Computed values

near-interface C_O plus H in an a-HfO$_2$/a-InGa$_3$Zn$_2$O$_8$ stack, 1.9 Å into the amorphous InGa3Zn2O8 from interface 1
functional: TASK
remark: one site in one model; one charge is only metastable; the glass itself may hold the carrier; the passivant doesn't stay bonded at the defect; includes a wider rearrangement of the stack; a lower state of another sort isn't counted; its depth differs with its charge; the same calculation in HSE06 missed its lab check
ε(+3/+2) − E$_{VBM}$, a-InGa$_3$Zn$_2$O$_8$: 3.30 eV